trigonal In2Al4As3P3 [P3m1]
functional: DFT-PBEsol
C13: 40.03 GPa
C33: 140.2 GPa
C44: 32.20 GPa
VRH Poisson's ratio: 0.282
H_V (empirical estimate): 5.596 GPa
longitudinal acoustic velocity (polycrystalline average): 5.599 km s⁻¹

NbAu5 [Cmmm], +1% biaxial strain in the (001) plane
functional: PET-OMat-S (machine-learned potential)
energy relative to the unstrained structure: 1.005 meV per atom
average in-plane stress (tensile positive): 0.873 GPa

tetragonal Ba2OsN2 [I4/mmm]
functional: DFT-HSE06
remark: doubtful: it includes the strain energy of another functional's geometry
formation energy: -0.48 eV per atom

K2NaFeBr6 [Fm-3m]
functional: DFT-PBEsol
remark: not the ground state
bulk modulus B: 20 GPa

tetragonal Ba6MgAu [I4/mmm]
functional: r²SCAN-L
remark: doubtful: it includes the strain energy of another functional's geometry
formation energy: -0.17 eV per atom

orthorhombic V2Al [Fmmm]
functional: HSEsol
cell volume per atom: 13.4 Å3/atom

Ag5Cu2Au [Pmm2]
functional: DFT-PBEsol
cell volume per atom: 15.5 Å3/atom

cubic Rb2LiCdF6 [Fm-3m], -1% biaxial strain in the (001) plane
functional: DFT-r2SCAN
mass per unit volume: 4.583 g/cc
mean nearest-neighbor separation: 2.225 angstrom
shortest bond length from Rb to its first coordination sphere: 2.939 angstrom
distance from rubidium to the furthest atom in its first coordination sphere: 2.969 angstrom
ε_⊥ (normal to the (001) plane): 1.028 %

monoclinic Pt2SbN3 [P21]
functional: DFT-HSE06
remark: doubtful
theoretical direct band gap: 0.565 eV

orthorhombic Mn2Fe4PdNi5 [Pmm2]
functional: DFT-PBEsol
magnetic moment per atom: 1.50 μB/atom

Sc3InGaN5 [Imm2], -4.5% biaxial strain in the (001) plane, other dimensions held
functional: DFT-PBEsol
harmonic mean of the directional hole effective masses: 0.461 m0
energy relative to the unstrained structure: 80.48 meV per atom
average in-plane stress (tensile positive): -28.05 GPa

C20H20S2 [P-1], at 2 GPa
functional: HSE06+D3
theoretical direct band gap: 3.356 eV

tetragonal ZnTiN2 [I41/amd]
functional: DFT (LDA)
cell volume per atom: 9.4 Å3/atom

tetragonal LaRhIn4Si2 [P4/mmm]
functional: r²SCAN+SOC
density of states N(E) averaged over approximately E_F ± 0.2 eV: 0.291 states/eV per atom

PuSe [Pm-3m]
functional: PBEsol+SOC
magnetic moment per atom: 2.77 μB/atom

CrFePt6 [P4/mmm], -0.8% biaxial strain in the (110) plane
functional: DFT-r2SCAN
ε_⊥ (normal to the (110) plane): 0.941 %